r²SCAN+rVV10 predicts that Ni2SrZn3 (P4/nmm) has a density of 6.09 g/cm³, an energy above competing phases of 132 meV/atom, a cohesive energy of 2.93 eV/atom and a states at Fermi level of 0.47 per eV per atom. r²SCAN predicts that Al4MoRe7 (P4mm) has a magnetic moment of 0.00 μB per atom.